{"formula": "Al2 O6 Sr1 Ti1", "sg": "R32", "xc": "rSCAN", "electron effective mass [electron masses]": 1.51}
{"formula": "WSe3", "sg": "P4/ncc", "xc": "DFT-PBEsol", "electron effective mass [electron masses]": 0.32}
{"formula": "Ag3 Cu1 I4", "sg": "P-43m", "case": "under biaxial strain of +2.4% in the (110) plane, other dimensions fixed", "xc": "GFN1-xTB (tight binding)", "electron effective mass [electron masses]": 0.34}
{"formula": "Ca4 O5 Zn1", "sg": "R-3m", "xc": "PW91", "electron effective mass [electron masses]": 0.55}
{"formula": "Ca1 O6 Pb1 Sn2", "sg": "P4/mmm", "xc": "DFT-r2SCAN", "electron effective mass [electron masses]": 0.27}
{"formula": "O6 Sr4 Zr1", "sg": "R-3c", "xc": "DFT-PBEsol", "remark": "doubtful", "electron effective mass [electron masses]": 1.49}
{"formula": "Ge4 S1 Se2 Te1", "sg": "Pm", "xc": "DFT-PBEsol", "remark": "doubtful", "electron effective mass [electron masses]": 0.30}
{"formula": "HfSiC2", "sg": "P3m1", "xc": "WC", "remark": "doubtful", "electron effective mass [electron masses]": 0.61}
{"formula": "Se1 Te1 Zn2", "sg": "P3m1", "xc": "GLLB-SC", "electron effective mass [electron masses]": 0.11}
{"formula": "O2 Sn1 Zn1", "sg": "P4mm", "case": "pressure: 4.5 GPa", "xc": "GLLB-SC", "electron effective mass [electron masses]": 0.45}
{"formula": "6H-SiC", "case": "under biaxial strain of +1.6% in the (0001) plane", "lab value": "unstrained SiC (6H, P63mc): electron mass 0.61 m_e", "xc": "mBJ", "electron effective mass [electron masses]": 0.49}
{"formula": "Ga4Al2P3Sb3", "sg": "P-4m2", "case": "+1.2% uniaxial strain along [110]", "xc": "PW91", "remark": "doubtful: the gap is so narrow that the bands may be inverted", "electron effective mass [electron masses]": 0.05}
{"formula": "wurtzite GaP", "lab value": "GaP (F-43m): electron mass 0.25 m_e (n-type, cyclotron mass, B along [100], pulsed-field cyclotron resonance)", "xc": "DFT-PBE", "electron effective mass [electron masses]": 0.18}
{"formula": "Al2 As3 Ga2 P1", "sg": "Cm", "case": "under uniaxial strain of +2% in the [100] direction, other dimensions fixed", "xc": "DFT-PBEsol", "electron effective mass [electron masses]": 0.08}
{"formula": "Ba2 Hf1 O6 Zr1", "sg": "P4/mmm", "case": "same cell size and shape as Ba2ZrTiO6", "xc": "vdW-DF-C09", "electron effective mass [electron masses]": 0.46}
{"formula": "Al2 In1 Sc1 Se6", "sg": "R3", "xc": "DFT-PBEsol", "remark": "doubtful", "electron effective mass [electron masses]": 0.16}
{"formula": "Bi2 Li2 S1 Se3", "sg": "Imm2", "xc": "DFT (LDA)", "electron effective mass [electron masses]": 0.09}
{"formula": "Mg3 O9 Sn1 Zr2", "sg": "Cmmm", "case": "pressure: 12 GPa", "xc": "DFT-r2SCAN", "electron effective mass [electron masses]": 0.38}
{"formula": "C2 Ca1 K2 O6", "sg": "R-3m", "case": "uniaxial strain ∥ [1-100]: +3%", "xc": "GLLB-SC", "electron effective mass [electron masses]": 1.59}
{"formula": "spinel Na2WO4", "case": "under biaxial strain of +0.8% in the (001) plane", "xc": "DFT-PBE", "electron effective mass [electron masses]": 0.55}
{"formula": "NbReS4", "case": "sheet, +1.6% biaxial strain in its plane", "xc": "DFT-r2SCAN", "electron effective mass [electron masses]": 1.09}
{"formula": "rock-salt AgCl", "lab value": "electron mass 0.43 m_e", "xc": "DFT-PBEsol", "electron effective mass [electron masses]": 0.26}
{"formula": "GaAl4P2Sb3", "sg": "R3m", "xc": "DFT-PBEsol", "remark": "doubtful: the gap is so narrow that the bands may be inverted", "electron effective mass [electron masses]": 0.38}
{"formula": "BiSbSeTe2", "case": "sheet", "xc": "DFT-PBEsol", "electron effective mass [electron masses]": 0.09}
{"formula": "orthorhombic LiInSe2", "case": "under biaxial strain of -3% in the (010) plane", "xc": "PBEsol+D3", "electron effective mass [electron masses]": 0.21}
{"formula": "ScInAl2N4", "sg": "P-42m", "xc": "rVV10", "electron effective mass [electron masses]": 0.27}
{"formula": "K2CdF2Cl2", "sg": "I4/mmm", "xc": "DFT-PBEsol", "electron effective mass [electron masses]": 0.52}
{"formula": "berlinite (AlPO4)", "sg": "P3_121", "case": "uniaxial strain ∥ [11-20]: +3%", "xc": "DFT (LDA)", "electron effective mass [electron masses]": 0.51}
{"formula": "Mg1 Se2 Zn1", "sg": "P3m1", "xc": "DFT (LDA)", "electron effective mass [electron masses]": 0.13}
{"formula": "Al2 Ge1 Hf1 O6", "sg": "P4/mmm", "xc": "LAK", "remark": "doubtful", "electron effective mass [electron masses]": 0.48}
{"formula": "P2 Pb1 Si1", "sg": "R3m", "xc": "optB88-vdW", "electron effective mass [electron masses]": 0.32}
{"formula": "Ga2PAs", "sg": "P-4m2", "case": "-0.5% biaxial strain in the (100) plane", "xc": "DFT-PBEsol", "electron effective mass [electron masses]": 0.07}